{"compound": "hexagonal Au1 C2 Li1", "space_group": "No. 187", "method": "r2SCAN+D4", "density-of-states mass of the electrons [mₑ]": 0.57, "electrons' least distance to the next band, among the states near their edge [eV]": 3.21, "electron mass in the lightest direction [mₑ]": 0.16, "electron mass in the heaviest direction [mₑ]": 0.29, "electrons' distance to the next band at their edge [eV]": 3.53, "density-of-states mass of the holes [mₑ]": 3.26}
{"compound": "cubic Li1 Lu1 Ni1 Sn1", "space_group": "No. 216", "method": "r2SCAN+rVV10", "density-of-states mass of the electrons [mₑ]": 4.20, "electron mass in the lightest direction [mₑ]": 0.73, "electron mass in the heaviest direction [mₑ]": 0.73, "electrons' distance to the next band at their edge [eV]": 1.91, "density-of-states mass of the holes [mₑ]": 1.69, "hole mass in the lightest direction [mₑ]": 0.30}
{"compound": "triclinic Mg2B2O5", "method": "DFT (r2SCAN)", "density-of-states mass of the electrons [mₑ]": 0.49, "electron mass in the lightest direction [mₑ]": 0.38, "electron mass in the heaviest direction [mₑ]": 0.60, "electrons' distance to the next band at their edge [eV]": 1.39, "density-of-states mass of the holes [mₑ]": 9.41, "hole mass in the lightest direction [mₑ]": 3.21}
{"compound": "KCuMnSe2", "space_group": "I-4m2", "method": "r2SCAN+rVV10", "density-of-states mass of the electrons [mₑ]": 0.32, "electron mass in the lightest direction [mₑ]": 0.33, "electron mass in the heaviest direction [mₑ]": 0.36, "electrons' distance to the next band at their edge [eV]": 0.36, "density-of-states mass of the holes [mₑ]": 2.56, "hole mass in the lightest direction [mₑ]": 0.71}
{"compound": "orthorhombic Ba1 Cd1 S2", "space_group": "No. 62", "method": "DFT (r2SCAN)", "density-of-states mass of the electrons [mₑ]": 0.33, "electron mass in the lightest direction [mₑ]": 0.28, "electron mass in the heaviest direction [mₑ]": 0.46, "electrons' distance to the next band at their edge [eV]": 0.40, "density-of-states mass of the holes [mₑ]": 2.73, "hole mass in the lightest direction [mₑ]": 0.41}
{"compound": "monoclinic Ge1 P1 S1", "space_group": "No. 5", "method": "r2SCAN+rVV10", "density-of-states mass of the electrons [mₑ]": 1.46, "electron mass in the lightest direction [mₑ]": 0.67, "electron mass in the heaviest direction [mₑ]": 1.45, "electrons' distance to the next band at their edge [eV]": 0.87, "density-of-states mass of the holes [mₑ]": 4.48, "hole mass in the lightest direction [mₑ]": 1.00}
{"compound": "rhombohedral Ba1 S2 Tl2", "space_group": "No. 166", "method": "r2SCAN+rVV10", "density-of-states mass of the electrons [mₑ]": 1.73, "electron mass in the lightest direction [mₑ]": 0.46, "electron mass in the heaviest direction [mₑ]": 0.82, "electrons' distance to the next band at their edge [eV]": 0.59, "density-of-states mass of the holes [mₑ]": 0.41, "hole mass in the lightest direction [mₑ]": 0.33}
{"compound": "orthorhombic O5 V2", "space_group": "No. 63", "method": "r2SCAN+rVV10", "density-of-states mass of the electrons [mₑ]": 0.93, "electron mass in the lightest direction [mₑ]": 0.26, "electrons' distance to the next band at their edge [eV]": 0.17, "density-of-states mass of the holes [mₑ]": 6.31, "hole mass in the lightest direction [mₑ]": 1.15, "holes' distance to the next band at their edge [eV]": 0.03}
{"compound": "anatase-type ZrO2", "method": "DFT (r2SCAN)", "density-of-states mass of the electrons [mₑ]": 0.82, "electron mass in the lightest direction [mₑ]": 0.49, "electron mass in the heaviest direction [mₑ]": 2.38, "electrons' distance to the next band at their edge [eV]": 1.08, "density-of-states mass of the holes [mₑ]": 6.65, "hole mass in the lightest direction [mₑ]": 2.12}
{"compound": "trigonal As2 Ca1 Zn2", "space_group": "No. 164", "method": "r2SCAN+rVV10", "density-of-states mass of the electrons [mₑ]": 0.48, "electron mass in the lightest direction [mₑ]": 0.15, "electron mass in the heaviest direction [mₑ]": 2.50, "electrons' distance to the next band at their edge [eV]": 0.71, "density-of-states mass of the holes [mₑ]": 0.61, "hole mass in the lightest direction [mₑ]": 0.27}
{"compound": "tetragonal RbCrF3 perovskite", "method": "r2SCAN+rVV10", "density-of-states mass of the electrons [mₑ]": 6.94, "electron mass in the lightest direction [mₑ]": 1.20, "electron mass in the heaviest direction [mₑ]": 9.08, "electrons' distance to the next band at their edge [eV]": 0.44, "density-of-states mass of the holes [mₑ]": 13.13, "hole mass in the lightest direction [mₑ]": 3.04}
{"compound": "cotunnite-type PbBr2", "method": "r2SCAN+rVV10", "density-of-states mass of the electrons [mₑ]": 2.05, "electron mass in the lightest direction [mₑ]": 0.51, "electron mass in the heaviest direction [mₑ]": 1.14, "electrons' distance to the next band at their edge [eV]": 0.04, "density-of-states mass of the holes [mₑ]": 7.67, "hole mass in the lightest direction [mₑ]": 1.28}
{"compound": "double perovskite Cs2AgAsBr6", "method": "r2SCAN+rVV10", "density-of-states mass of the electrons [mₑ]": 0.67, "electron mass in the lightest direction [mₑ]": 0.27, "electron mass in the heaviest direction [mₑ]": 0.27, "electrons' distance to the next band at their edge [eV]": 2.52, "density-of-states mass of the holes [mₑ]": 1.02, "hole mass in the lightest direction [mₑ]": 0.37}
{"compound": "triclinic Nb1 S2 Se2", "space_group": "No. 2", "method": "r2SCAN+rVV10", "density-of-states mass of the electrons [mₑ]": 0.81, "electron mass in the lightest direction [mₑ]": 0.28, "electron mass in the heaviest direction [mₑ]": 2.07, "electrons' distance to the next band at their edge [eV]": 0.73, "density-of-states mass of the holes [mₑ]": 1.64, "hole mass in the lightest direction [mₑ]": 0.45}
{"compound": "rhombohedral YOCl", "method": "DFT (r2SCAN)", "density-of-states mass of the electrons [mₑ]": 4.00, "electron mass in the lightest direction [mₑ]": 0.87, "electrons' distance to the next band at their edge [eV]": 1.48, "density-of-states mass of the holes [mₑ]": 3.00, "hole mass in the lightest direction [mₑ]": 1.47, "hole mass in the heaviest direction [mₑ]": 3.42}
{"compound": "monoclinic Br2 Nb1 Se2", "space_group": "No. 12", "method": "r2SCAN+rVV10", "density-of-states mass of the electrons [mₑ]": 5.07, "electron mass in the lightest direction [mₑ]": 0.33, "electron mass in the heaviest direction [mₑ]": 6.61, "electrons' distance to the next band at their edge [eV]": 0.85, "density-of-states mass of the holes [mₑ]": 3.41, "hole mass in the lightest direction [mₑ]": 0.93}
{"compound": "monoclinic K1 Se4 Sn2", "space_group": "No. 8", "method": "r2SCAN+rVV10", "density-of-states mass of the electrons [mₑ]": 0.88, "electron mass in the lightest direction [mₑ]": 0.57, "electron mass in the heaviest direction [mₑ]": 0.86, "electrons' distance to the next band at their edge [eV]": 0.68, "density-of-states mass of the holes [mₑ]": 4.98, "hole mass in the lightest direction [mₑ]": 1.54}
{"compound": "tetragonal La3 N11 Si6", "space_group": "No. 100", "method": "DFT (r2SCAN)", "density-of-states mass of the electrons [mₑ]": 5.80, "electron mass in the lightest direction [mₑ]": 1.79, "electron mass in the heaviest direction [mₑ]": 30.96, "electrons' distance to the next band at their edge [eV]": 0.04, "density-of-states mass of the holes [mₑ]": 1.60, "hole mass in the lightest direction [mₑ]": 1.21}
{"compound": "monoclinic I2 Nb1 Se2", "space_group": "No. 12", "method": "r2SCAN+rVV10", "density-of-states mass of the electrons [mₑ]": 2.26, "electron mass in the lightest direction [mₑ]": 0.74, "electron mass in the heaviest direction [mₑ]": 5.44, "electrons' distance to the next band at their edge [eV]": 0.74, "density-of-states mass of the holes [mₑ]": 3.69, "hole mass in the lightest direction [mₑ]": 1.44}
{"compound": "rhombohedral I1 Se1 Tl3", "space_group": "No. 148", "method": "r2SCAN+rVV10", "density-of-states mass of the electrons [mₑ]": 0.63, "electron mass in the lightest direction [mₑ]": 0.38, "electron mass in the heaviest direction [mₑ]": 0.47, "electrons' distance to the next band at their edge [eV]": 1.70, "density-of-states mass of the holes [mₑ]": 1.80, "hole mass in the lightest direction [mₑ]": 0.18}
{"compound": "orthorhombic Cu2 Ge1 Se4 Sr1", "space_group": "No. 40", "method": "r2SCAN+rVV10", "density-of-states mass of the electrons [mₑ]": 0.97, "electron mass in the lightest direction [mₑ]": 0.42, "electron mass in the heaviest direction [mₑ]": 1.19, "electrons' distance to the next band at their edge [eV]": 0.76, "density-of-states mass of the holes [mₑ]": 1.81, "hole mass in the lightest direction [mₑ]": 0.43}
{"compound": "rhombohedral Ga1 S3 Y1", "space_group": "No. 160", "method": "r2SCAN+rVV10", "density-of-states mass of the electrons [mₑ]": 0.24, "electron mass in the lightest direction [mₑ]": 0.20, "electron mass in the heaviest direction [mₑ]": 0.44, "electrons' distance to the next band at their edge [eV]": 2.99, "density-of-states mass of the holes [mₑ]": 2.52, "hole mass in the lightest direction [mₑ]": 0.87}
{"compound": "monoclinic GaAlO3", "method": "DFT (r2SCAN)", "density-of-states mass of the electrons [mₑ]": 0.35, "electron mass in the lightest direction [mₑ]": 0.32, "electron mass in the heaviest direction [mₑ]": 0.38, "electrons' distance to the next band at their edge [eV]": 2.31, "density-of-states mass of the holes [mₑ]": 4.74, "hole mass in the lightest direction [mₑ]": 2.16}
{"compound": "rhombohedral B2 Cd3 O6", "space_group": "No. 167", "method": "r2SCAN+rVV10", "density-of-states mass of the electrons [mₑ]": 0.34, "electron mass in the lightest direction [mₑ]": 0.33, "electron mass in the heaviest direction [mₑ]": 0.40, "electrons' distance to the next band at their edge [eV]": 3.02, "density-of-states mass of the holes [mₑ]": 24.74, "hole mass in the lightest direction [mₑ]": 4.35}
{"compound": "orthorhombic SnSe", "space_group": "No. 62", "method": "r2SCAN+rVV10", "density-of-states mass of the electrons [mₑ]": 0.24, "electron mass in the lightest direction [mₑ]": 0.12, "electron mass in the heaviest direction [mₑ]": 0.19, "electrons' distance to the next band at their edge [eV]": 0.00, "density-of-states mass of the holes [mₑ]": 0.41, "hole mass in the lightest direction [mₑ]": 0.09, "experiment": "hole mass 0.15 m_e (orthorhombic, distorted NaCl)"}
{"compound": "trigonal K1 Li1 O2 Zn1", "space_group": "No. 156", "method": "DFT (r2SCAN)", "density-of-states mass of the electrons [mₑ]": 0.35, "electron mass in the lightest direction [mₑ]": 0.33, "electron mass in the heaviest direction [mₑ]": 0.43, "electrons' distance to the next band at their edge [eV]": 3.37, "density-of-states mass of the holes [mₑ]": 5.41, "hole mass in the lightest direction [mₑ]": 2.20}
{"compound": "Na2Tl2P2S6", "space_group": "C2/m", "method": "r2SCAN+rVV10", "density-of-states mass of the electrons [mₑ]": 0.58, "electron mass in the lightest direction [mₑ]": 0.35, "electron mass in the heaviest direction [mₑ]": 1.46, "electrons' distance to the next band at their edge [eV]": 1.16, "density-of-states mass of the holes [mₑ]": 2.07, "hole mass in the lightest direction [mₑ]": 0.41}
{"compound": "Ra3SnSe3S", "space_group": "Cmc21", "method": "r2SCAN+rVV10", "density-of-states mass of the electrons [mₑ]": 1.01, "electron mass in the lightest direction [mₑ]": 0.43, "electron mass in the heaviest direction [mₑ]": 2.60, "electrons' distance to the next band at their edge [eV]": 0.20, "density-of-states mass of the holes [mₑ]": 2.35, "hole mass in the lightest direction [mₑ]": 0.90}
{"compound": "trigonal In2 S3", "space_group": "No. 164", "method": "DFT (r2SCAN)", "density-of-states mass of the electrons [mₑ]": 0.20, "electron mass in the lightest direction [mₑ]": 0.21, "electron mass in the heaviest direction [mₑ]": 0.23, "electrons' distance to the next band at their edge [eV]": 0.91, "density-of-states mass of the holes in r2SCAN [mₑ]": 9.83, "hole mass in the lightest direction [mₑ]": 2.41}
{"compound": "triclinic Cl2 Pd1 S1", "space_group": "No. 2", "method": "r2SCAN+rVV10", "density-of-states mass of the electrons [mₑ]": 6.13, "electron mass in the lightest direction [mₑ]": 0.62, "electron mass in the heaviest direction [mₑ]": 15.82, "electrons' distance to the next band at their edge [eV]": 0.22, "density-of-states mass of the holes [mₑ]": 10.01, "hole mass in the lightest direction [mₑ]": 1.47}
{"compound": "trigonal O9 Sr3 Ta2 Zn1", "space_group": "No. 164", "method": "DFT (r2SCAN)", "density-of-states mass of the electrons [mₑ]": 0.88, "electron mass in the lightest direction [mₑ]": 0.76, "electron mass in the heaviest direction [mₑ]": 1.24, "electrons' distance to the next band at their edge [eV]": 0.19, "density-of-states mass of the holes [mₑ]": 8.19, "hole mass in the lightest direction [mₑ]": 0.97}
{"compound": "orthorhombic Br1 In1", "space_group": "No. 63", "method": "DFT (r2SCAN)", "density-of-states mass of the electrons [mₑ]": 0.41, "electron mass in the lightest direction [mₑ]": 0.16, "electron mass in the heaviest direction [mₑ]": 0.39, "electrons' distance to the next band at their edge [eV]": 1.35, "density-of-states mass of the holes [mₑ]": 0.60, "hole mass in the lightest direction [mₑ]": 0.16}